DFT results

interstitial N at the coincidence heterointerface joining Al-terminated θ-phase CuAl2(001) to Ta-terminated WC-structured TaN(0001) (solute coverage 1 atom per 1.08 nm², 3:15 coincidence cell, 15° rotation, TaN strained 0.1% and -3.7%) was studied in DFT-PBEsol (remark: not checked against measurements; an idealized interface, with no sites tried inside the TaN), where its energy of the solute at its most stable segregation site minus that at an interstitial site in bulk CuAl2 equals -0.47 eV.